compound  symmetry  system  method  remark  net magnetic moment of the simulation cell (spin only) [Bohr magnetons]  largest single-site spin moment (m_max) [Bohr magnetons]
PuO2  No. 225  Cl substituting for O (Cl_O), sublattice concentration 1/16  DFT-r2SCAN  -  33  4.317
RbGdO2  No. 166  N substituting for O (N_O), sublattice concentration 1/14  DFT-r2SCAN  -  50  6.929
Gd2Ge2O7  No. 1  Sn substituting for Ge (Sn_Ge) (site 4 of 4), sublattice concentration 1/8  DFT-PBEsol  -  56  6.888
ordered AlP0.25As0.75  No. 6  neutral Al vacancy (V_Al) (site 3 of 4), cell size N_atoms = 32  rVV10  doubtful: the moment doesn't fit the electron count, so bands are partly filled on this k-mesh  1.671  0.192
HfSn2Se6  No. 164  neutral Se vacancy (V_Se) (site 1 of 3), cell size N_atoms = 36  r2SCAN+D3(BJ)  doubtful: the moment doesn't fit the electron count, so bands are partly filled on this k-mesh  1.237  0.139
Ga5AlAs4Sb2  No. 25  neutral As vacancy (V_As) (site 2 of 4), cell size N_atoms = 24  optPBE-vdW  doubtful  0.333  0.021
CdGa2O4  No. 111  neutral Cd vacancy (V_Cd), cell size N_atoms = 28  DFT-r2SCAN  -  2  0.444
Cd7Se5Te2  No. 119  neutral Cd on the Te site (Cd_Te), cell size N_atoms = 28  r2SCAN+rVV10  doubtful: the moment doesn't fit the electron count, so bands are partly filled on this k-mesh  0.790  0.092